crystal, space group, case, functional, result
TaMo7, Immm, -, r2SCAN, adsorption energy of H by r2SCAN -0.99 eV; adsorption energy of S by r2SCAN -3.31 eV; adsorption energy of H less that of S by r2SCAN 2.32 eV
CeNiGa, "Pnma, no. 62", (101)-oriented surface, r2SCAN, adsorption energy of H by r2SCAN -0.80 eV; adsorption energy of CH3 by r2SCAN 0.12 eV; adsorption energy of H less that of CH3 by r2SCAN -0.92 eV
Hf4Zr3N8, "C2/m, no. 12", (20-1)-oriented surface, r2SCAN, adsorption energy of H by r2SCAN -0.261 eV
Zr2Fe3Ge, "P63/mmc, no. 194", (0001)-oriented surface, r2SCAN, adsorption energy of H by r2SCAN -0.87 eV; adsorption energy of O by r2SCAN -2.27 eV; adsorption energy of H less that of O by r2SCAN 1.41 eV
TiAuAl, P63/mmc, (0001) surface, r2SCAN, adsorption energy of H by r2SCAN -0.05 eV; adsorption energy of CO by r2SCAN -2.07 eV; adsorption energy of H less that of CO by r2SCAN 2.02 eV
dihafnium nitride, "P42/mnm, no. 136", (111)-oriented surface, r2SCAN, adsorption energy of H by r2SCAN -1.36 eV
UNi, "I213, no. 199", (110)-oriented surface, r2SCAN, adsorption energy of H by r2SCAN -0.79 eV; adsorption energy of S by r2SCAN -3.033 eV; adsorption energy of H less that of S by r2SCAN 2.24 eV
Ni5Pt4, I4/mmm, (301) surface, r2SCAN, adsorption energy of H by r2SCAN -0.554 eV; adsorption energy of CO by r2SCAN -1.90 eV; adsorption energy of H less that of CO by r2SCAN 1.35 eV